Mg(BF4)F (space group C2/c), (100) surface, ending in F over MgBF3, from the bulk band edges / DFT (r2SCAN) / valence band maximum below the vacuum level 9.8 eV
NaH2AsO4·H2O (space group P21/m), (10-1) surface, ending in O over H and H, from the bulk band edges / r2SCAN+rVV10 / valence band maximum below the vacuum level 8.1 eV
tetragonal cadmium diphosphide, (103)-oriented surface, top layer P, then Cd, from the bulk band edges / DFT (r2SCAN) / valence band maximum below the vacuum level 5.4 eV
jeppeite (K2Ti6O13) (space group C2/m), (100) surface, ending in half a plane of O over K, from the bulk band edges / hybrid DFT (HSE06) / valence band maximum below the vacuum level 6.9 eV
orthorhombic Ba2ZnSb2 (space group No. 72), (110)-oriented surface, top layer Ba, then Sb, from the bulk band edges / r2SCAN+rVV10 / valence band maximum below the vacuum level 2.6 eV
triclinic ordered GeSe0.25S0.75 (space group No. 2), (1-12)-oriented surface, top layer SeS, then 2 S, from the bulk band edges / hybrid DFT (HSE06) / valence band maximum below the vacuum level 5.5 eV
monoclinic Cu2Ga2TeS3 (space group No. 5), (20-1)-oriented surface, top layer S, then Ga, from the bulk band edges / hybrid DFT (HSE06) / valence band maximum below the vacuum level 5.8 eV
Sr6Sc2Al4O15 (space group C2), (201) surface, ending in O (out of SrAlO) over SrO, SrAl (out of SrAlO) and O, from the bulk band edges / DFT (r2SCAN) / valence band maximum below the vacuum level 6.3 eV
GdAlO3 perovskite (space group Pnma), (100) surface, ending in 2 O over Gd, Al2O2, Gd, 2 O, 2 O, Gd and Al2O, from the bulk band edges / DFT (r2SCAN) / valence band maximum below the vacuum level 7.0 eV
tetragonal AgCu2TaSe4 (space group No. 111), (100)-oriented surface, top layer half a plane of Cu, then 2 Se, from the bulk band edges / r2SCAN+rVV10 / valence band maximum below the vacuum level 4.7 eV
orthorhombic ordered K0.75Li0.25Si (space group No. 62), (010)-oriented surface, top layer half a plane of Li, then K, from the bulk band edges / DFT (r2SCAN) / valence band maximum below the vacuum level 2.9 eV
orthorhombic Cs2LiVO4 (space group No. 36), (041)-oriented surface, top layer Cs, then O, CsLi, 2 O, Li and V, from the bulk band edges / hybrid DFT (HSE06) / valence band maximum below the vacuum level 5.1 eV
trigonal Bi4As2S3 (space group No. 164), (0001)-oriented surface, top layer S, then Bi, from the bulk band edges / r2SCAN+rVV10 / valence band maximum below the vacuum level 6.0 eV
SrSiS3 (space group C2/m), (100) surface, ending in Sr over 2 S, from the bulk band edges / DFT (r2SCAN) / valence band maximum below the vacuum level 6.2 eV
monoclinic NaCr3O8 (space group No. 12), (001)-oriented surface, top layer half a plane of Na, then O, from the bulk band edges / hybrid DFT (HSE06) / valence band maximum below the vacuum level 6.8 eV
rhombohedral scandium(III) sulfate (Sc2(SO4)3) (space group No. 167), (01-12)-oriented surface, top layer O, then SO2, from the bulk band edges / hybrid DFT (HSE06) / valence band maximum below the vacuum level 9.6 eV
orthorhombic LaScO3 (space group Pnma), (010) surface, ending in half a plane of LaO over O, from the bulk band edges / hybrid DFT (HSE06) / valence band maximum below the vacuum level 5.2 eV
monoclinic CuInSeS (space group No. 9), (11-1)-oriented surface, top layer Se, then In, from the bulk band edges / hybrid DFT (HSE06) / valence band maximum below the vacuum level 5.7 eV
rhombohedral TlGdTe2 (space group No. 166), (10-17)-oriented surface, top layer half a plane of Tl, then Te, from the bulk band edges / r2SCAN+rVV10 / valence band maximum below the vacuum level 4.0 eV
monoclinic SrMg2Ga2N4 (space group No. 8), (010)-oriented surface, top layer SrMg2Ga2N4, then SrMg2Ga2N4, from the bulk band edges / DFT (r2SCAN) / valence band maximum below the vacuum level 4.5 eV
hexagonal LiMg2RuH7 (space group No. 194), (10-11)-oriented surface, top layer MgH3 (out of LiMgH3), then H (out of MgH2), Ru, MgH (out of MgH2) and LiMgH3, from the bulk band edges / hybrid DFT (HSE06) / valence band maximum below the vacuum level 6.3 eV
tetragonal ZnHfN2 (space group No. 141), (101)-oriented surface, top layer ZnN, then HfN, from the bulk band edges / DFT (r2SCAN) / valence band maximum below the vacuum level 4.8 eV
orthorhombic YAgHfS4 (space group No. 74), (110)-oriented surface, top layer half a plane of Ag, then S, from the bulk band edges / DFT (r2SCAN) / valence band maximum below the vacuum level 5.5 eV
trigonal Ba3Hf2TiO9 (space group No. 164), (10-12)-oriented surface, top layer half a plane of O, then Ba3Hf2TiO3, from the bulk band edges / hybrid DFT (HSE06) / valence band maximum below the vacuum level 5.8 eV
EuAl3(BO3)4 (space group C2), (110) surface, ending in O over O and Al, from the bulk band edges / DFT (r2SCAN) / valence band maximum below the vacuum level 7.4 eV
rooseveltite (bismuth(III) arsenate), (011)-oriented surface, top layer O, then O and BiAs, from the bulk band edges / hybrid DFT (HSE06) / valence band maximum below the vacuum level 8.6 eV
Cs2NaCo(CN)6 (space group P21/c), (001) surface, ending in N over half a plane of Cs and C, from the bulk band edges / hybrid DFT (HSE06) / valence band maximum below the vacuum level 7.9 eV
Ca2GaRuO6 (space group P21/c), (001) surface, ending in 2 O over GaRu, from the bulk band edges / hybrid DFT (HSE06) / valence band maximum below the vacuum level 7.1 eV
rhombohedral Rb3Sc2Cl9 (space group No. 167), (01-12)-oriented surface, top layer half a plane of Cl, then Rb, from the bulk band edges / r2SCAN+rVV10 / valence band maximum below the vacuum level 7.6 eV
tetragonal Cu2CdSiSe4 (space group No. 121), (103)-oriented surface, top layer Se, then Si, from the bulk band edges / DFT (r2SCAN) / valence band maximum below the vacuum level 5.2 eV
TlFe2S2 (space group Cmcm), (150) surface, ending in S over TlFe2, from the bulk band edges / DFT (r2SCAN) / valence band maximum below the vacuum level 4.1 eV
CaMg2(SO4)3 (space group P63/m), (11-20) surface, ending in 2 O over 2 O, S and 2 S, from the bulk band edges / DFT (r2SCAN) / valence band maximum below the vacuum level 9.6 eV